Calculated properties

| Crystal | Space group | Case | Functional | Refractive index at 1064 nm (for photon energies below the direct gap) | Birefringence at 1064 nm (if below the direct band gap) |
|---|---|---|---|---|---|
| Sr2H2ICl | P4mm | gap: HSE06, wavelength: 1064, thickness: 500 | r2SCAN with independent particles and HSE06's gap, at 1064 nm | 1.91 | 0.000 |